First-principles data

compound; symmetry; system; functional; computed minimum direct energy gap [eV]; measured
Al1 Ga1 In1 O6 Sc1; Cm; uniaxially strained by +3% along [010]; PBE; 2.050; -
Si7 Sn1; Cm; uniaxially strained by +1.5% along [100]; PBE0@PBE; 1.512; -
In2 N5 Sc3; R-3m; uniaxially strained by -3.6% along [0001]; PBEsol; 1.986; -
K8SeS3; Pm-3m; -; HSE06@PBE; 3.109; -
Bi3 Ge1 Sc1 Se7; P3m1; -; GW (G0W0 from PBE); 0.964; -
Al1 As4 Ga1 In2; Pmm2; -; HSE06; 0.834; -
In1 N3 Sc1 Y1; P3m1; -; PBE0; 3.917; -
Zr3TiS8; Amm2; at 4.5 GPa; HSE06; 1.367; -
Li2Cu2NCl; Immm; +1% biaxial strain in the (010) plane; r2SCAN; 2.014; -
Hf1 O4 Ti1; P-4m2; -; PBE0; 4.613; -
14H-SiC; P3m1; under biaxial strain of +3% in the (10-10) plane; HSE06@PBE; 3.866; unstrained SiC (3C, F-43m): smallest direct gap 6.0 eV (298 K)
rock salt CsI; -; -; WC; 3.966; CsI (B2 (CsCl-type), Pm-3m): band gap 6.3 eV
Br1 I1 Nb1 O1; -; two-dimensional structure, ε_biax = -0.75% in plane; LAK; 1.307; -
B2 RbCl; -; -; HSE06@PBE; 6.527; RbCl (NaCl type, Fm-3m): band gap 8.2 eV
Al4 O8 Sn1; C2/m; under biaxial strain of -0.75% in the (001) plane; PBE+D3(BJ); 3.606; -
Sr2AlTaO6; C2/m; -1.5% uniaxial strain along [010]; PBEsol; 3.584; -